Computed values

TlLiI2 (space group Cmcm, orthorhombic) was studied in SevenNet-l3i5 (machine-learned potential) (remark: doubtful: the cell is unstable against strain in DFT), where its VRH shear modulus G equals 4.10 GPa, its polycrystalline Young's modulus (Hill) equals 11.27 GPa, its Poisson's ratio from the Hill-averaged bulk and shear moduli equals 0.374, its speed of sound (longitudinal, polycrystalline) equals 2.004 km s⁻¹, its transverse acoustic velocity v_T in polycrystalline form equals 0.900 km s⁻¹ and its θ_D^el equals 89.80 K.
Within PET-OMAD-S+D3(BJ) (machine-learned potential), InGa2AlAsSb3 (space group Cm) is found to have a VRH shear modulus G of 26.03 GPa, a polycrystalline Young's modulus (Hill) of 67.52 GPa, a highest Gamma-point phonon wavenumber of the calculated cell of 342.6 1/cm, a ΔE_mix vs. Cm Ga3AlAsSb3 and Cm In3AlAsSb3 of -8.856 meV per atom, a Poisson's ratio from the Hill-averaged bulk and shear moduli of 0.297 and an empirically predicted hardness H_V of 3.931 GPa.
Within PET-OMAD-S (machine-learned potential), ordered In0.6Ga0.2Al0.2P (space group Imm2, orthorhombic) is found to have a VRH shear modulus G of 34.15 GPa, a polycrystalline Young's modulus (Hill) of 88.25 GPa, a Poisson's ratio from the Hill-averaged bulk and shear moduli of 0.292, an empirically predicted hardness H_V of 5.157 GPa, a speed of sound (longitudinal, polycrystalline) of 5.224 km s⁻¹ and a transverse acoustic velocity v_T in polycrystalline form of 2.832 km s⁻¹.
Within MACE-MPA-0 (machine-learned potential), Al6Cu5Co (space group C2/m, monoclinic) (remark: doubtful: it relaxed to a cell whose proportions differ from the given one's by over 8%) is found to have a VRH shear modulus G of 36.41 GPa, a polycrystalline Young's modulus (Hill) of 99.89 GPa, a highest Gamma-point phonon wavenumber of the calculated cell of 332.2 1/cm, a Poisson's ratio from the Hill-averaged bulk and shear moduli of 0.372, a speed of sound (longitudinal, polycrystalline) of 5.568 km s⁻¹ and a transverse acoustic velocity v_T in polycrystalline form of 2.516 km s⁻¹.
NiAu2 (space group I4/mmm) was studied in PBEsol, where its VRH shear modulus G equals 36.83 GPa, its polycrystalline Young's modulus (Hill) equals 103.7 GPa, its single-crystal elastic constant C11 equals 219.1 GPa, its single-crystal elastic constant C12 equals 169.7 GPa, its single-crystal elastic constant C13 equals 178.7 GPa and its single-crystal elastic constant C33 equals 193.8 GPa.
ScPO4 (space group P2_1/c, monoclinic) was studied in PET-OMAD-S (machine-learned potential), where its VRH shear modulus G equals 129.8 GPa, its polycrystalline Young's modulus (Hill) equals 323.6 GPa, its Poisson's ratio from the Hill-averaged bulk and shear moduli equals 0.247, its speed of sound (longitudinal, polycrystalline) equals 9.603 km s⁻¹, its transverse acoustic velocity v_T in polycrystalline form equals 5.569 km s⁻¹ and its θ_D^el equals 876.4 K.
Within MACE-MPA-0 (machine-learned potential), SnNiCu (space group P4/nmm, tetragonal) is found to have a VRH shear modulus G of 24.45 GPa, a polycrystalline Young's modulus (Hill) of 67.75 GPa, a single-crystal elastic constant C11 of 130.4 GPa, a single-crystal elastic constant C12 of 67.21 GPa, a single-crystal elastic constant C13 of 80.09 GPa and a single-crystal elastic constant C33 of 194.8 GPa.
Within MACE-MPA-0+D3(BJ) (machine-learned potential), LiScSe2 (space group P-3m1, trigonal) is found to have a VRH shear modulus G of 38.52 GPa, a polycrystalline Young's modulus (Hill) of 92.82 GPa, a single-crystal elastic constant C11 of 111.1 GPa, a single-crystal elastic constant C12 of 32.92 GPa, a single-crystal elastic constant C13 of 18.09 GPa and a single-crystal elastic constant C33 of 112.1 GPa.
Within SevenNet-l3i5 (machine-learned potential), HfGeS4 (space group I4_1/a, tetragonal) is found to have a VRH shear modulus G of 30.98 GPa, a polycrystalline Young's modulus (Hill) of 83.73 GPa, a single-crystal elastic constant C11 of 147.5 GPa, a single-crystal elastic constant C12 of 72.31 GPa, a single-crystal elastic constant C13 of 69.58 GPa and a single-crystal elastic constant C33 of 128.7 GPa.
Within SevenNet-l3i5 (machine-learned potential), ordered Al0.4In0.6P0.8Sb0.2 (space group R3m, rhombohedral) is found to have a VRH shear modulus G of 28.02 GPa, a polycrystalline Young's modulus (Hill) of 72.41 GPa, a single-crystal elastic constant C11 of 98.28 GPa, a single-crystal elastic constant C12 of 35.81 GPa, a single-crystal elastic constant C13 of 34.48 GPa and a single-crystal elastic constant C33 of 117.0 GPa.
AlSc4YN6 (space group P-3m1, trigonal) was studied in PBEsol, where its VRH shear modulus G equals 144.2 GPa, its polycrystalline Young's modulus (Hill) equals 351.2 GPa, its single-crystal elastic constant C11 equals 399.1 GPa, its single-crystal elastic constant C12 equals 119.5 GPa, its single-crystal elastic constant C13 equals 98.85 GPa and its single-crystal elastic constant C33 equals 435.1 GPa.
Within LDA, Sn3Pb3S4Se2 (space group P3m1, trigonal) is found to have a VRH shear modulus G of 35.49 GPa, a polycrystalline Young's modulus (Hill) of 89.25 GPa, a single-crystal elastic constant C11 of 108.2 GPa, a single-crystal elastic constant C12 of 30.99 GPa, a single-crystal elastic constant C13 of 46.56 GPa and a single-crystal elastic constant C33 of 87.11 GPa.